Calculated properties

Formula  System  Functional  Remark  Height of the +2/0 charge-state transition level above the valence band maximum of monoclinic HfO2 [eV]  (+2/0) charge transition level below the CBM of monoclinic HfO2 [eV]  Trap energy ET − EV for the +2/0 transition, with respect to the a-SiO2 valence band [eV]  E_CBM(a-SiO2) − ε(+2/0) [eV]
an O vacancy near the interface of monoclinic HfO2(001) on amorphous SiO2  6.2 Å into the amorphous SiO2 from interface 2, at a site bonded to 2 Si  HSE06  one site in one model; includes a wider rearrangement of the stack; not converged with the cell's size; this method missed its lab check  2.71  2.97  3.31  4.17